DFT results

[r2SCAN] orthorhombic Bi1 La6 Mg5 (#65): average volume per atom = 32 Å³ per atom
[r2SCAN] hexagonal Bi2 Hf3 Ni1 Zr3 (#189): average volume per atom = 22 Å³ per atom
[r2SCAN] monoclinic Al3 Fe1 Ni6 (#11): average volume per atom = 11 Å³ per atom
[r2SCAN] orthorhombic Cu1 Eu2 K1 S6 (#70): average volume per atom = 24 Å³ per atom